First-principles data

crystal  system  theory  remark  result
amorphous InGaZnO_x (In/Ga/Zn molar ratio 2/1/2)  In atom (bonded to 5 O; 3.66 Å from the defect) at an O vacancy (charge +2; the missing O was bonded to 2 In and 1 Zn; nearest metals In at 2.3 Å, Zn at 2.6 Å, Zn at 2.8 Å, In at 2.9 Å and Zn at 3.2 Å)  r²SCAN  such values missed their lab check, which had only other elements; a learned potential made the glass  quadrupole coupling constant C_Q of ¹¹⁵In 278 MHz; electric field gradient asymmetry parameter 0.37
amorphous In-Ga-Zn oxide (In:Ga:Zn = 2:1:3)  In atom (bonded to 6 O; 3.73 Å from the defect) at interstitial H (charge +1; as a hydroxyl; nearest metals Ga at 2.4 Å, In at 2.5 Å, Zn at 2.6 Å, Zn at 2.7 Å and In at 3.2 Å)  HSE06 on r²SCAN geometries  such values missed their lab check, which had only other elements; a learned potential made the glass; includes a lasting rearrangement of the glass  quadrupole coupling constant C_Q of ¹¹⁵In 116 MHz
amorphous In-Zn-O with In:Zn = 1:1  In atom (bonded to 6 O; 3.60 Å from the defect) at an O vacancy holding one H (charge +1; as H on metal; the missing O was bonded to 3 In and 1 Zn; nearest metals Zn at 1.8 Å, In at 2.2 Å, In at 2.3 Å, In at 2.8 Å and In at 2.9 Å)  HSE06 on r²SCAN geometries  such values missed their lab check, which had only other elements; a learned potential made the glass  quadrupole coupling constant C_Q of ¹¹⁵In 245 MHz
amorphous In-Zn-O with In:Zn = 2:1  In atom (bonded to 5 O at 2.06 to 2.14 Å), defect-free, quenched sample 3  HSE06 on r²SCAN geometries  such values missed their lab check, which had only other elements; a learned potential made the glass  quadrupole coupling constant C_Q of ¹¹⁵In 180 MHz
amorphous InGaZnO_x (In/Ga/Zn molar ratio 3/2/1)  In atom (bonded to 6 O; 3.73 Å from the defect) at interstitial H (charge -1; as H on metal; nearest metals Ga at 1.6 Å, Ga at 2.9 Å, In at 3.0 Å, Zn at 3.5 Å and Ga at 3.5 Å)  HSE06 on r²SCAN geometries  such values missed their lab check, which had only other elements; a learned potential made the glass; usually not the lowest form at this charge; the sign means little, as η is near 1  quadrupole coupling constant C_Q of ¹¹⁵In 169 MHz
amorphous In-Ga-Zn oxide (In:Ga:Zn = 4:1:1)  In atom (bonded to 6 O; 2.48 Å from the defect) at interstitial H (charge -1; as a hydroxyl; nearest metals Zn at 2.5 Å, In at 2.5 Å, In at 2.7 Å, In at 2.8 Å and In at 3.0 Å)  HSE06 on r²SCAN geometries  such values missed their lab check, which had only other elements; a learned potential made the glass; metals trap two of the electrons, and in HSE06 such forms are almost never as stable as charge +1; includes a lasting rearrangement of the glass  quadrupole coupling constant C_Q of ¹¹⁵In -294 MHz
a-InGaZnO4 cooled at a rate of 3 × 10¹² K/s  In atom (bonded to 5 O; 2.86 Å from the defect) at an O vacancy holding one H (charge -1; as H on metal; the missing O was bonded to 2 In and 2 Zn; nearest metals In at 1.7 Å, Zn at 1.9 Å, In at 2.1 Å, Zn at 2.4 Å and Ga at 3.4 Å)  HSE06 on r²SCAN geometries  such values missed their lab check, which had only other elements; a learned potential made the glass; it may ionize in a larger cell; metals trap two of the electrons, and in HSE06 such forms are almost never as stable as charge +1  quadrupole coupling constant C_Q of ¹¹⁵In -315 MHz
amorphous In-Ga-O with In:Ga = 1:1  In atom (bonded to 6 O; 3.82 Å from the defect) at an O vacancy (charge +2; the missing O was bonded to 3 In and 1 Ga; nearest metals In at 2.3 Å, Ga at 2.4 Å, In at 2.6 Å, In at 2.8 Å and In at 3.8 Å)  LAK on r²SCAN geometries  such values missed their lab check, which had only other elements; a learned potential made the glass  quadrupole coupling constant C_Q of ¹¹⁵In -76 MHz
amorphous In-Zn-O with In:Zn = 5:1  In atom (bonded to 5 O; to 6 O without the defect; 3.55 Å from the defect) at an O vacancy (charge +2; the missing O was bonded to 3 In and 1 Zn; nearest metals In at 2.2 Å, In at 2.3 Å, Zn at 2.7 Å, In at 2.7 Å and In at 3.4 Å)  r²SCAN  such values missed their lab check, which had only other elements; a learned potential made the glass; the sign means little, as η is near 1  quadrupole coupling constant C_Q of ¹¹⁵In -276 MHz; electric field gradient asymmetry parameter 0.99
amorphous In-Ga-Zn oxide (In:Ga:Zn = 2:3:1)  In atom (bonded to 5 O at 2.06 to 2.18 Å), defect-free, quenched sample 7  r²SCAN  such values missed their lab check, which had only other elements; a learned potential made the glass  quadrupole coupling constant C_Q of ¹¹⁵In 109 MHz; electric field gradient asymmetry parameter 0.78
amorphous In-Ga oxide (In:Ga = 1:2)  In atom (bonded to 5 O; 3.03 Å from the defect) at an O vacancy with one H 4.3 Å away (charge +1; as H on metal; the missing O was bonded to 1 In and 2 Ga; the metals nearest to the vacant site are Ga at 1.9 Å, In at 2.0 Å, Ga at 2.3 Å, In at 2.9 Å and Ga at 3.5 Å)  r²SCAN  such values missed their lab check, which had only other elements; a learned potential made the glass  quadrupole coupling constant C_Q of ¹¹⁵In 304 MHz; electric field gradient asymmetry parameter 0.77
In2O3 in the amorphous phase  In atom (bonded to 6 O at 2.04 to 2.41 Å), defect-free, quenched sample 5  r²SCAN  such values missed their lab check, which had only other elements; a learned potential made the glass  quadrupole coupling constant C_Q of ¹¹⁵In -262 MHz; electric field gradient asymmetry parameter 0.16
amorphous In-Ga-O with In:Ga = 2:1  In atom (bonded to 5 O; 3.62 Å from the defect) at an O vacancy holding two H (charge 0; as two H on metals; the missing O was bonded to 2 In and 1 Ga; nearest metals Ga at 1.9 Å, In at 2.0 Å, In at 2.1 Å, In at 3.4 Å and In at 3.8 Å)  LAK on r²SCAN geometries  such values missed their lab check, which had only other elements; a learned potential made the glass; the structure isn't a minimum in HSE06; includes a lasting rearrangement of the glass  quadrupole coupling constant C_Q of ¹¹⁵In 277 MHz
amorphous InGaZnO_x (In/Ga/Zn molar ratio 2/1/1)  In atom (bonded to 5 O; to 6 O without the defect; 3.88 Å from the defect) at an O vacancy (charge +2; the missing O was bonded to 1 In and 2 Ga; nearest metals Ga at 1.7 Å, Ga at 2.2 Å, In at 2.3 Å, Zn at 3.1 Å and In at 3.3 Å)  HSE06 on r²SCAN geometries  such values missed their lab check, which had only other elements; a learned potential made the glass; includes a lasting rearrangement of the glass; the sign means little, as η is near 1  quadrupole coupling constant C_Q of ¹¹⁵In 301 MHz
amorphous In-Ga-Zn oxide (In:Ga:Zn = 3:1:1)  In atom (bonded to 6 O; 2.70 Å from the defect) at interstitial H (charge -1; as a hydroxyl; nearest metals In at 2.7 Å, In at 2.7 Å, In at 2.7 Å, In at 2.8 Å and Ga at 3.1 Å)  HSE06 on r²SCAN geometries  such values missed their lab check, which had only other elements; a learned potential made the glass; metals trap two of the electrons, and in HSE06 such forms are almost never as stable as charge +1; includes a lasting rearrangement of the glass  quadrupole coupling constant C_Q of ¹¹⁵In 147 MHz
amorphous In-Ga-O with In:Ga = 3:1  In atom (bonded to 5 O; 3.55 Å from the defect) at interstitial H (charge -1; as a hydroxyl; nearest metals In at 2.6 Å, In at 2.6 Å, In at 2.9 Å, In at 3.2 Å and In at 3.5 Å)  LAK on r²SCAN geometries  such values missed their lab check, which had only other elements; a learned potential made the glass; metals trap two of the electrons, and in HSE06 such forms are almost never as stable as charge +1; the sign means little, as η is near 1  quadrupole coupling constant C_Q of ¹¹⁵In 275 MHz
amorphous InGaZnO_x (In/Ga/Zn molar ratio 1/1/2)  In atom (with a share of the trapped electrons; neighbours O at 2.17, 2.18, 2.50 and 2.53 Å; nearest metal Zn at 2.66 Å; 1.79 Å from the defect) at an O vacancy holding one H (charge -1; as H on metal; the missing O was bonded to 1 In and 3 Zn; nearest metals Zn at 1.7 Å, In at 1.8 Å, Zn at 2.2 Å, Zn at 2.5 Å and Zn at 3.5 Å)  r²SCAN  such values missed their lab check, which had only other elements; a learned potential made the glass; it may ionize in a larger cell; metals trap two of the electrons, and in HSE06 such forms are almost never as stable as charge +1; the sign means little, as η is near 1  quadrupole coupling constant C_Q of ¹¹⁵In 258 MHz; electric field gradient asymmetry parameter 0.92